Computed values

[rev-vdW-DF2] HI adsorbed on the silicon-terminated (112) face of tetragonal WSi2 already covered with 14.5 oxygen atoms per square nanometer, 1.24 nm² surface supercell (remark: the surface itself rearranges; the layer has a lower arrangement that the search missed; may include a further rebuilding of the surface): net Bader charge of the adsorbate = 0.16 e, adsorbate-induced work function change = -0.56 eV, maximum harmonic vibrational wavenumber of the adsorbate = 2166 cm-1
[optB88-vdW//rev-vdW-DF2] SiHCl3* → SiCl3* + H* on Ni/Si-terminated NiSi(111) with 1.9 Cp/nm² preadsorbed, 1.54 nm² surface supercell (remark: the same calculation in rev-vdW-DF2 missed its lab check on clean surfaces' barriers; the saddle is mainly another motion than the bond's breaking; the clean surface's cell may differ in width): change in transition-state energy from the clean surface, with both energies relative to the gas = -0.26 eV
[TASK on r2SCAN+rVV10 geometries] a shorted capacitor of wurtzite Al0.67Sc0.33N (0001) between Mo(110) electrodes, 8 cation planes thick, ordered alloy with zigzag chains of the rarer cation, bcc Mo strained to fit the film, abrupt single-domain model, with 1 N removed and 1 O added for each outermost cation at its top interface, polarized away from the top interface (remark: the same calculation in HSE06 missed its lab check): electron barrier Φe at the interface with negative bound polarization charge = 1.28 eV, electron injection barrier at the electrode to which the polarization points = 1.82 eV, Φp (P pointing away from the interface) = 2.77 eV, hole barrier Φh at the interface with positive bound polarization charge = 2.23 eV
[HSE06 hybrid DFT] monoclinic ZrO2 [P21/c], Mg on Zr's site next to Mg on Zr's site, in its lowest form at each charge (remark: not checked against measurements): ΔV_rel (q = -2, EF = EV) = -1.8 Å^3, V_rel (q = -2, EF = CBM) = -0.7 Å^3, ∂E^f/∂ε_biax, (001) plane, tensile ε > 0, q = -2, EF = VBM = -47 meV/%, strain derivative of the defect formation energy under uniaxial tension along [100], charge state -2, Fermi level at the VBM = -82 meV/%
[HSE06+D3(BJ)//r2SCAN+rVV10] Bi_2 cluster on the clean InP(110) surface, lowest-energy structure found, unreacted with the surface (remark: the same calculation in r2SCAN+rVV10 missed its lab check): energy gain per atom on clustering of isolated adatoms (positive if clustering is favourable) = 0.31 eV, dissociation energy for loss of one atom as an isolated adatom = 0.62 eV, per-atom atomisation energy of the adsorbed cluster into gas-phase atoms, leaving the clean slab = 2.38 eV
[PBEsol ΔSCF on r2SCAN+rVV10 geometries] aminated monoclinic HfO2(001), with 3.8 bridging NH2 and 3.8 bridging OH per nm², F atom (bonded to Hf of the surface; accepting an H bond from N; one of 2 alike) of reacted ClF3 (split into ClF (with no bond to the surface) and 2 × F (on Hf)), coverage 0.95 per nm² (remark: not checked against measurements; the surface is metastable, as it has a lower form; other products may be lower): F 1s core-level shift vs. the mean of the 3 F atoms bonded to Cl in gas-phase ClF3 = -5.08 eV
[r2SCAN meta-GGA] substitutional C on an O site with added F near the amorphous SiO2/amorphous InGaZnO4 interface, 1.7 Å from interface 1 on the amorphous InGaZnO4 side (remark: one site in one model; a metastable level in HSE06; the glass itself may hold the carrier; the passivant doesn't stay bonded at the defect; includes a wider rearrangement of the stack; an unsure charge correction; the same calculation in HSE06 missed its lab check): defect level (+4/+3) above EV of a-InGaZnO4 = 0.42 eV
[r2SCAN+rVV10] lone Co adatom on the Zn-alloyed Al(111) surface, with Zn in 25% of top-layer sites (remark: this method missed its lab check on metal adatoms; a lower site may have been missed; the adatom is metastable, as it's lower once it enters or rearranges the surface; functionals disagree on its spin; the added element's arrangement is assumed): Ead, free-atom reference (negative for exothermic adsorption) = -3.201 eV